According to LAK on r2SCAN geometries, a Ga atom (bonded to 4 O at 1.80 to 1.90 Å) (the lower in coupling of 2 such) in non-crystalline InGaZnO₄ formed by cooling at 270 kelvin per picosecond (defect-free, quenched sample 7) (remark: such values missed their lab check; a learned potential made the glass) has a ⁷¹Ga quadrupolar coupling constant C_Q of -17.0 MHz.